{"compound": "HfO2", "space_group": "Pca21", "system": "Sc on Hf's site next to Sr on Hf's site, in its lowest form at each charge", "method": "HSE06", "remark": "the pair may not be bound; not checked against measurements", "lowest principal value of the elastic dipole (positive if it expands the crystal) (charge -3, Fermi level at the valence band top) [eV]": 15.2, "middle principal value of the elastic dipole (positive if it expands the crystal) (charge -3, Fermi level at the valence band top) [eV]": 24.7, "highest principal value of the elastic dipole (positive if it expands the crystal) (charge -3, Fermi level at the valence band top) [eV]": 30.7}